Simulation summary

| crystal | space group | functional | E_form [eV/atom] |
|---|---|---|---|
| Sc₃In₂N₅ | #139 | PET-OMAD-S (machine-learned potential) | -1.17 |